Simulation summary

We ran DFT-HSE06 on KMg₄SbBi₂ (P4/mmm) (+0.8% [001] uniaxial strain) and found that its avg. transverse strain εT is -0.084 %.
We ran DFT-r2SCAN on RuRhCdSn (F4̄3m) and found that its formation enthalpy is -0.17 eV/atom.
When Al3NP2 (Imm2) (at 5 GPa) is calculated with vdW-DF2, the volume is 16.6 Å³/atom.
We ran DFT-HSE06 on NaNiCl₃ (R3̄) and found that its largest on-site spin moment is 1.709 μ_B.
We ran DFT-r2SCAN on WNbGeSi₃ (Cm) and found that its intrinsic resistivity at 300 K is 15.6 micro-ohm cm.
When K₂TlAsBr₆ (R3) (same cell size and shape as K₂TlAsCl₆) is calculated with DFT-PBEsol (remark: without LO-TO splitting), the highest Γ-point phonon frequency is 180 1/cm.
When ordered Ta₀.₅Nb₀.₅N (Pmm2) is calculated with r2SCAN+SOC, the volume is 10.8 Å³/atom.
When ordered Sc₀.₇₅In₀.₂₅N (I4/mmm) (external pressure of 3 GPa) is calculated with SevenNet-l3i5 (machine-learned potential), the volume is 11.8 Å³/atom.
When Hf₄Nb₄MgIn (Cmmm) is calculated with DFT-PBEsol, the D(E) averaged from about 0.2 eV below to about 0.2 eV above EF is 0.908 states/eV per atom, the polycrystalline shear modulus in the Voigt-Reuss-Hill approximation is 48.72 GPa, the isotropic Young's modulus in the Voigt–Reuss–Hill (VRH) scheme is 128.0 GPa, the Voigt-Reuss-Hill Poisson ratio ν_VRH is 0.314, the vL (polycrystal) is 4.176 km s⁻¹ and the transverse elastic wave velocity in the polycrystal is 2.177 km s⁻¹.
When RbAlSi (P6̄m2) is calculated with DFT-r2SCAN (remark: doubtful), the reciprocal of the direction-averaged inverse hole effective mass is 0.268 m₀.
We ran DFT-PBEsol on Ag₂MgGeSeTe₃ (Cm) (remark: without LO-TO splitting) and found that its highest Γ-point phonon frequency is 253 1/cm.
When Ra₃SrSe₄ (Cmmm) is calculated with DFT-PBEsol, the polycrystalline shear modulus in the Voigt-Reuss-Hill approximation is 21.66 GPa, the isotropic Young's modulus in the Voigt–Reuss–Hill (VRH) scheme is 54.81 GPa, the Voigt-Reuss-Hill Poisson ratio ν_VRH is 0.265, the vL (polycrystal) is 3.308 km s⁻¹ and the transverse elastic wave velocity in the polycrystal is 1.870 km s⁻¹.
We ran DFT-PBEsol on AgIn₂ (R3̄m) (remark: without LO-TO splitting) and found that its highest Γ-point phonon frequency is 120 1/cm.
We ran r2SCAN+D3(BJ) on GaCl₂Br (C2/m) (external pressure of 6 GPa) and found that its volume strain εV is -22.96 %.
When Ba₅In (P4/mmm) ((100) in-plane biaxial strain of -1.2%) is calculated with DFT-HSE06, the D(E) averaged from about 0.2 eV below to about 0.2 eV above EF is 1.188 states/eV per atom, the energy relative to the unstrained structure is 1.420 meV/atom and the average of the two in-plane principal stresses (tension taken as positive) is -0.299 GPa.
We ran rev-vdW-DF2 on V₃PtS₃Se₅ (P3m1) (remark: doubtful: it includes the strain energy of another functional's geometry) and found that its formation enthalpy is -0.67 eV/atom.
When Y₄SnN₂S (P6̄m2) is calculated with DFT-PBEsol, the lowest ω_opt(Γ) (< 0 if imaginary) is 69.99 1/cm, the 300 K lattice-scattering resistivity in the basal plane is 17.58 micro-ohm cm, the phonon-limited resistivity along the c axis at room temperature is 287.3 micro-ohm cm, the dimensionless electron–phonon coupling λel-ph is 0.269 and the mean free path le of conduction electrons at room temperature is 8.685 nm.
We ran DFT-PBEsol on Ni₂VPO₇ (Cm) (remark: doubtful) and found that its reciprocal of the direction-averaged inverse hole effective mass is 5.383 m₀.
When BaCaAg₂Te₂F₂ (P4mm) (external pressure of 3 GPa) is calculated with DD-RSH-CAM, the calculated minimum vertical band gap is 2.834 eV.
When CaTiF₆ (Fm3̄m) is calculated with DFT-PBEsol, the lowest ω_opt(Γ) (< 0 if imaginary) is 14.43 1/cm.
When KRb2ScCl6 (R-3) is calculated with DFT-PBEsol, the energy relative to the composition-weighted average of K₃ScCl₆ and Rb₃ScCl₆ in their R3̄ forms is -8.840 meV/atom.
We ran DFT-r2SCAN on ZnHgTi₂O₆ (R3) (remark: without LO-TO splitting) and found that its highest Γ-point phonon frequency is 693 1/cm.
We ran DFT-r2SCAN on In₃P₂N (I4̄m2) and found that its D_calc is 5.307 g cm⁻³, its mean nearest-neighbour (NN) spacing is 2.388 Å, its a-axis length is 3.980 Å, its c-axis length is 16.61 Å and its mean distance d_avg of the 4 nearest atoms from the N site is 2.261 Å.
We ran HSE06+D3 on ScAlCl6 (C2) and found that its calculated energy gap is 5.33 eV.